DFT results

formula; symmetry; system; theory; V/N [A^3/atom]
ordered Hf2TiSi0.5Ge1.5; Amm2, orthorhombic; ε_[100] = +2.4%, uniaxial; DFT (r2SCAN); 17.9